Computed values

According to RPBE, one Mo adatom on O/W(110) (θ_O = 0.5 ML, 2×1 order, O in threefold hollows) (remark: the same calculation in r2SCAN+rVV10 missed its lab check on metal adatoms; the adatom is metastable, as it's lower once it enters or rearranges the surface) has an E_ads (vs. isolated atom, negative = bound) of -3.391 eV.
At the ωB97M-V//ωB97X-D3(BJ) level, the gas-phase dissociation VCl3(NHMe)⁺ → VCl2(NHMe)⁺ + Cl (remark: not checked against measurements; the double hybrid and the other functionals disagree; the ion is at best metastable) shows a fragmentation energy at 0 K of 2.80 eV.
At the HSE06 ΔSCF on r2SCAN geometries level, an O atom (neighbours Ga at 1.86 Å (which has 4 O), Ga at 1.89 Å (3 O), Zn at 2.11 Å (3 O), Zn at 2.11 Å (4 O); 3.13 Å from the defect) at an O vacancy holding one H (charge -1; as H on metal; the missing O was bonded to 3 In and 1 Ga; nearest metals Ga at 1.9 Å, In at 2.6 Å, In at 2.7 Å, In at 3.1 Å and Ga at 3.2 Å) in amorphous InGaZnO4 of low density (5.53 g/cm³) (remark: not checked against measurements; a learned potential made the glass; metals trap two of the electrons, and in HSE06 such forms are almost never as stable as charge +1; includes a lasting rearrangement of the glass; without the cell's charged background, about 0.2 eV higher per unit of positive charge) shows an O 1s BE shift vs. mean O BE of the defect-free film of 0.59 eV.
At the RPBE level, (33-61)/(33-61) symmetric tilt interface with common [1-100] axis between two grains of hcp Ru (remark: the same calculation in r2SCAN missed its lab check; may depend on the cell's size) shows a grain-boundary energy, γGB of 1.532 J m-2.
At the HSE06 ΔSCF on r2SCAN+rVV10 geometries level, a C atom (bonded to 3 H and N; one of 6 alike) of intact adsorbed ZrCp(NMe2)3 on a-Si3N4 with 4.3 NH2 sites and 4.3 NH sites per nm² of surface (0.86 nm⁻² coverage) (remark: not checked against measurements; one small patch, and a learned potential made the glass; the surface is metastable, as it has a lower form; partly dissociated, with a bond stretched by over 18%; a bond of the surface opens) shows a C 1s CLS w.r.t. C coordinated to 3 H and 1 N in the free CpZr(NMe2)3 molecule of -0.72 eV.
At the DFT-r2SCAN level, missing O atom with S added, near the boundary of amorphous SiO2 on amorphous InGaZnO4 (model 2) (at a depth of 2.3 Å in amorphous InGaZnO4 from interface 1) (remark: one site in one model; the defect moves or rebonds away from this site; an unsure charge correction; a lower structure may be missing; includes a wider rearrangement of the stack; not checked against measurements) shows a binding energy of S relative to a free S atom (positive if bound), charge state +2 before and after binding of 1.42 eV and a detachment energy of sulfur as a free atom when the Fermi level lies at the valence band edge of amorphous InGaZnO4 of 1.42 eV.
According to PBEsol ΔSCF on r2SCAN+rVV10 geometries, a surface Mo atom (bonded to 10 Mo, and to N of the adsorbate; 0.1 Å above the adsorbate-free surface's top heavy atom; one of 2 alike) beside intact adsorbed N2 on bare Mo(110) surface (0.89 nm⁻² coverage) has a Mo 3d5/2 core-electron binding energy (CEBE) from EF on a scale anchored to one measured line of 227.92 eV and a molybdenum 3d5/2 core-electron binding energy shift (ΔCEBE) from the same level in the substrate of 0.03 eV.
At the scalar-relativistic Hartree-Fock level, an isolated pair of neutral He and As atoms (lowest electronic state found, relative to the separate atoms) (remark: not checked against measurements) shows an interatomic potential energy U(r) at r = 1.3 Å of 5.297 eV, an interatomic potential energy U(r) at r = 1.4 Å of 4.253 eV, an interatomic potential energy U(r) at r = 1.5 Å of 3.594 eV, an interatomic potential energy U(r) at r = 1.6 Å of 3.165 eV, an interatomic potential energy U(r) at r = 1.8 Å of 2.055 eV and an interatomic potential energy U(r) at r = 2 Å of 1.191 eV.